1. KTlAl₂Se₄ (I422, no. 97): r²SCAN+rVV10 ρ_calc 4.97 g/cm3, formation energy ΔEcp relative to the most competing phases 10 meV per atom, atomisation energy per atom 3.79 eV/atom
2. HoCo₂Ge₂ (I4/mmm, no. 139): PBE ρ_calc 9.03 g/cm3, formation energy ΔEcp relative to the most competing phases -74 meV per atom, D(EF) 0.60 per eV per atom
3. AgMnCl3 (Cmc21): r²SCAN+rVV10 ρ_calc 3.90 g/cm3, formation energy ΔEcp relative to the most competing phases 68 meV per atom, atomisation energy per atom 3.32 eV/atom
4. EuYAl2O6 (Pmc21): PBE ρ_calc 6.13 g/cm3, formation energy ΔEcp relative to the most competing phases 29 meV per atom, atomisation energy per atom 6.29 eV/atom, D(EF) 0.50 per eV per atom
5. RbMnScSe₃ (Cmcm, no. 63): r²SCAN+rVV10 ρ_calc 4.42 g/cm3, formation energy ΔEcp relative to the most competing phases 8 meV per atom, atomisation energy per atom 4.34 eV/atom
6. LiGeTaO₅ (C2/c, no. 15): PBE ρ_calc 5.47 g/cm3, formation energy ΔEcp relative to the most competing phases -22 meV per atom, atomisation energy per atom 5.95 eV/atom
7. RbLi₂YF₆ (C2/m, no. 12): r2SCAN ρ_calc 4.00 g/cm3, atomisation energy per atom 4.95 eV/atom
8. WRe₂C (P-6m2, no. 187): r2SCAN ρ_calc 18.55 g/cm3, formation energy ΔEcp relative to the most competing phases 206 meV per atom, atomisation energy per atom 7.55 eV/atom, D(EF) 0.59 per eV per atom